DFT results

Q: What does DD-r²SCAN give for a C interstitial defect in corundum (Al$_{2}$O$_{3}$) (net magnetization 0 μB (q = +4), 1 μB (q = +3), metastable geometry for q = +3) (remark: the same atoms are lower as another defect; an unsure charge correction; from an extrapolated curve; such values missed their lab check)?
A: The E$_{rel}$ (q = +3, from the q = +4 geometry) is 2.03 eV and the Huang–Rhys S of the final charge state +3 after a vertical transition at the geometry of charge state +4 is 40.

Task: estimate the HSE06 + Boltzmann transport with a constant mean free path result for ScRe2 in P63/mmc (r2SCAN structure) (remark: not checked against measurements).
Answer: orbital MR (B ⊥ I, Bλ = 100 T nm, three-axis average) 1.3 %, orbital MR (B ⊥ I, Bλ = 1000 T nm, three-axis average) 39 %, ordinary (orbital) longitudinal magnetoresistance averaged over three axes at a field–mean-free-path product of 100 T nm 0.45 % and ordinary (orbital) longitudinal magnetoresistance averaged over three axes at a field–mean-free-path product of 1000 T nm 9.4 %

Task: estimate the scalar-relativistic LDA result for an isolated Zn⁰–Y⁰ atom pair (energies in the center-of-mass system, collision at zero impact parameter, lowest state found) (remark: not checked against measurements).
Answer: closest-approach distance at 1000 eV 0.606 Å and closest-approach distance at 3000 eV 0.424 Å

Q: What does PBEsol on r²SCAN+rVV10 geometries give for Ta-doped 180° (010) domain wall (Ta on the Zr site) in the polar orthorhombic Pca2_1 phase of ZrO$_{2}$ (tetragonal order reversed and polar layers in registry across the DW (local Pbca structure), defect charge +1, site (0, 0, 0) of the nonpolar reference cell, 1 defect/54 Å² of DW, DW propagation by O displacement across the cation plane) (remark: not checked against measurements; uncorrected for its images' field, which can attract the wall)?
A: The energy barrier for the domain wall to step through the defect in the easier direction is 0.779 eV, the energy barrier for the domain wall to step through the defect in the harder direction is 0.790 eV, the overall energy barrier for the domain wall to pass the defect, easier direction is 0.815 eV and the E$_{a}$ for domain-wall motion past the defect (overall, hard direction) is 0.815 eV.

Q: What does rev-vdW-DF2//r²SCAN+rVV10 give for the reaction AsH3(g) → AsH2* + H* (dissociative adsorption) at the two atoms of one dimer (bare Ge and bare Ge) on Si$_{0.75}$Ge$_{0.25}$ (001) 2x1, clean, fully strained to Si, in-plane strain −1.0% (2.36 nm² surface cell) (remark: not checked against measurements; one random arrangement of the alloy; the adsorbed state is at another site)?
A: The ΔE$_{ads}$ before reaction (negative if bound) is -0.80 eV.

Task: estimate the r2SCAN result for Mo migration by the interstitial mechanism in TiN in Fm-3m.
Answer: net Bader charge of the Mo atom in the transition state 0.85 e, local magnetic moment on Mo in the transition state 0.0 μB, transition-state relaxation volume 26.5 Å³, d$_{min}$(Mo-N) at the TS 1.84 Å and d$_{min}$(Mo-Ti) at the TS 2.19 Å

Q: What does PBEsol give for the band of the Si-O stretch of OH bonded to Si (mixed with the motion of the slab's own bonds; 3 modes per cell) at the reacting site before the step O-H* + Si(nPr)(OMe)3 → O-Si(nPr)(OMe)2* + MeOH on amorphous SiO$_{2}$ surface carrying 4.1 × 10¹⁴ OH/cm² (cell area 1.5 nm²) (remark: not checked against measurements; one small patch, and a learned potential made the glass; less sure, as it couples to atoms that were held)?
A: The IR intensity per cell from the dynamic dipole normal to the surface is 98 km/mol.

Q: What does transition-state theory on optB88-vdW//r²SCAN+rVV10 give for the reaction Ru(tmm)(CO)3 → Ru(tmm)(CO)2* + CO (Ru(tmm)(CO)3 = tricarbonyl(trimethylenemethane)ruthenium) at a full inhibitor layer of (dimethylamino)trimethylsilane (bound by SiMe3(NMe2) + H* → SiC3H9* + C2H7N; 3.4 per nm²), less one molecule per cell, on non-crystalline InGaZnO$_{4}$ with 6.9 surface OH groups per square nanometer (1.16 nm² surface unit cell, gas-phase pressure of 10 Pa) (remark: not checked against measurements; from a constrained structure, not a true saddle; one patch of a glass that a learned potential made; the slab has a lower form; with estimated vibrations)?
A: The log10(r$_{net}$ / s⁻¹) per site at 150 °C, competing reactions neglected is -21.0, the log10(r$_{net}$ / s⁻¹) per site at 250 °C, competing reactions neglected is -17.1 and the log10(r$_{net}$ / s⁻¹) per site at 350 °C, competing reactions neglected is -14.4.

Q: What does ωB97M-V//ωB97X-D3(BJ) give for dissociative electron attachment to gas-phase SiFCl$_{2}$ yielding SiCl$_{2}$⁻ + F (remark: not checked against measurements)?
A: The thermochemical onset at 0 K is 3.39 eV.

Task: estimate the r²SCAN+rVV10 result for the reaction [C8H20NSi]* + HfCp(NMe2)3 → NMe2* + [C8H20NSi]Hf(C5H5)(NMe2)2* (HfCp(NMe2)3 = (cyclopentadienyl)tris(dimethylamido)hafnium) at a full inhibitor layer of butyl(dimethylamino)dimethylsilane (bound by SiMe2(nBu)(NMe2) → SiC8H20N* + ½ H2; 2.0 per nm²), less one molecule per cell, on clean (110) surface of tungsten (1.48 nm² supercell) (remark: not checked against measurements).
Answer: ΔE$_{TS}$ (vs. separated reactants) 1.49 eV, E$_{a}$ from the adsorbed state 2.47 eV and reaction energy from the separated reactants to the adsorbed products -0.51 eV

Task: estimate the r²SCAN+rVV10//rev-vdW-DF2 result for the reaction Mo(C6H6)(CO)3(g) + 6 O2(g) → Mo(s) + 6 CO2(g) + 3 CO(g) + 3 H2(g) (remark: this method missed its lab check, putting depositions too far uphill).
Answer: reaction energy from total electronic energies -20.67 eV, Gibbs free energy of reaction at 200 °C and 1 bar partial pressure of each gas -24.23 eV, Gibbs free energy of reaction at 300 °C and 1 bar partial pressure of each gas -24.86 eV and Gibbs free energy of reaction at 400 °C and 1 bar partial pressure of each gas -25.50 eV

Q: What does RPBE//rev-vdW-DF2 give for the dissociation step *NH$_{2}$NH → *NH$_{2}$ + *NH on the (211) facet of Ir?
A: The energy barrier for the surface reaction from the adsorbed initial state is 0.44 eV.